DFT results

## SiH₂Cl₂ on bare La₂O₃(0001) in its hexagonal polymorph, coverage 0.83 per nm², intact
RPBE-D3//r²SCAN+rVV10 results
remark: not checked against measurements; at best metastable, as a reacted form is lower in r2SCAN+rVV10
electronic adsorption energy ΔE_ads, exothermic negative: -0.87 eV

## CO₂ adsorbed at the fluorinated (0001) face of α-Al₂O₃, 15.3 bridging F per square nanometre, coverage 0.73 per nm², intact
ωB97M-V//r²SCAN+rVV10 results
remark: not checked against measurements
electronic adsorption energy ΔE_ads, exothermic negative: -0.18 eV

## NF₃ on the Si(100)-(2×1):H surface, one H on every dimer atom, coverage 0.85 per nm², intact
RPBE-D3//r²SCAN+rVV10 results
remark: not checked against measurements; at best metastable, as a reacted form is lower in r2SCAN+rVV10
electronic adsorption energy ΔE_ads, exothermic negative: -0.06 eV

## AlMe adsorbed on α-cristobalite SiO2(101) with 4.9 single silanols per nm², coverage 0.61 per nm², intact
ωB97M-V//r²SCAN+rVV10 results
remark: the same calculation in r2SCAN+rVV10 missed its lab check
electronic adsorption energy ΔE_ads, exothermic negative: -0.71 eV

## Ru(chd)(CO)3 adsorbed on Ru(0001) precovered with 7.5 H per nm², 1.59 nm² cell, chd: 1,3-cyclohexadiene
r²SCAN+rVV10//rev-vdW-DF2 results
remark: the same calculation in rev-vdW-DF2 missed its lab check on clean surfaces
adsorbate binding energy (negative = attractive): -4.15 eV
adsorption energy penalty vs. the clean surface (positive = weaker binding): 0.24 eV

## AlMe3 adsorbed on AlN(0001), with three F for every four top Al atoms, coverage 1.00 per nm², intact
HSE06-D3//r²SCAN+rVV10 results
remark: not checked against measurements; the slab has an unscreened polarization field; counts from the monomer, though the vapour can be largely dimers; a bond of the surface opens
electronic adsorption energy ΔE_ads, exothermic negative: -3.61 eV

## SiCl₄/MoSi₂(110) (tetragonal phase, Mo/Si-terminated)
RPBE//rev-vdW-DF2 results
remark: the same calculation in rev-vdW-DF2 missed its lab check
adsorbate binding energy (negative = attractive): -0.37 eV
formation energy taking HCl(g), SiH₄(g) and H₂(g) as reference states: -3.12 eV

## HMe-amd adsorbed on Ir(111), HMe-amd: N,N'-dimethylacetamidine
rev-vdW-DF2 results
remark: this method missed its lab check
adsorbate binding energy (negative = attractive): -2.24 eV
formation energy taking CH₄(g), NH₃(g) and H₂(g) as reference states: 2.31 eV

## SiH₃Cl adsorbed on the (131) surface of C54-phase TiSi₂ with mixed Si/Ti termination (lattice parameters a < b < c)
optB88-vdW//rev-vdW-DF2 results
remark: the same calculation in rev-vdW-DF2 missed its lab check; some starts fell apart, so it may be short-lived
adsorbate binding energy (negative = attractive): -1.51 eV
formation energy taking SiH₄(g), HCl(g) and H₂(g) as reference states: -2.30 eV

## Si(nPr)Cl3 adsorbed on amorphous Si3N4 with 4.3 NH2 and 4.3 NH per nm², coverage 0.86 per nm², intact
ωB97M-V//r²SCAN+rVV10 results
remark: not checked against measurements; one small patch, and a learned potential made the glass; the surface is metastable, as it has a lower form
electronic adsorption energy ΔE_ads, exothermic negative: -0.75 eV

## SiH₂I₂ adsorbed on the clean m-ZrO₂(-111) surface, coverage 0.75 per nm², intact
ωB97M-V//r²SCAN+rVV10 results
remark: not checked against measurements; partly dissociated, with a bond stretched by over 18%; at best metastable, as a reacted form is lower in r2SCAN+rVV10
electronic adsorption energy ΔE_ads, exothermic negative: -2.12 eV

## O2 adsorbed on bare Rh(111), coverage 1.01 per nm², intact
vdW-DF2 results
remark: the same calculation in r2SCAN+rVV10 missed its lab check
electronic adsorption energy ΔE_ads, exothermic negative: -1.51 eV